First-principles data

Q: What does rev-vdW-DF2//r2SCAN+rVV10 give for the reaction 1/2 O2(g) → O(surface) on initially bare Al(110), after adsorbing 6.7 O per nm² (0.90 nm² cell) (remark: r2SCAN+rVV10 missed its lab check; a rebuilt layer, which a real surface needn't reach)?
A: The mean energy change of the reaction on going from zero to this coverage is -4.61 eV and the mean energy change of the reaction on going from 4.4 nm⁻² to this coverage is -4.89 eV.

Task: estimate the r2SCAN+rVV10 result for the reaction HF(g) → HF(surface, split or whole) on pristine monoclinic HfO₂(1̄11) slab after adding 1.5 HF per nm² as adsorbate (1.31 nm^2 surface supercell) (remark: not checked against measurements).
Answer: mean energy change of the reaction on going from zero to this coverage -2.22 eV and mean energy change of the reaction on going from 0.8 nm⁻² to this coverage -2.20 eV